Compound, Space group, Theory, Result
Cu2InAlSe2S2, C2, "the study of doping limits (r2SCAN, against HSE06's band edges)", p-type Fermi-level pinning energy above the valence-band maximum -0.14 eV; n-type pinning energy below the CBM 0.44 eV
In2SeS, R3m, "the study of doping limits (r2SCAN+rVV10, against HSE06's band edges)", p-type Fermi-level pinning energy above the valence-band maximum -0.16 eV; n-type pinning energy below the CBM -0.66 eV
CuAu-ordered copper gallium sulfide, P-4m2, "the study of doping limits (r2SCAN, against HSE06's band edges)", p-type Fermi-level pinning energy above the valence-band maximum -0.30 eV; n-type pinning energy below the CBM 0.416 eV
HfZrO4, P21212, "the study of doping limits (r2SCAN, against HSE06's band edges)", p-type Fermi-level pinning energy above the valence-band maximum 1.24 eV
Be4CdTe5, I-4, "the study of doping limits (r2SCAN, against HSE06's band edges)", p-type Fermi-level pinning energy above the valence-band maximum -0.67 eV; n-type pinning energy below the CBM 0.93 eV
YSc3O6, Ia-3, "the study of doping limits (r2SCAN, against HSE06's band edges)", p-type Fermi-level pinning energy above the valence-band maximum 0.72 eV; n-type pinning energy below the CBM -0.33 eV
kesterite CZTSe, -, "the study of doping limits (r2SCAN, against HSE06's band edges)", p-type Fermi-level pinning energy above the valence-band maximum 0.12 eV; n-type pinning energy below the CBM 0.17 eV
AgInMg2Se4, Pmn2_1, "the study of doping limits (r2SCAN, against HSE06's band edges)", p-type Fermi-level pinning energy above the valence-band maximum 0.76 eV; n-type pinning energy below the CBM 0.241 eV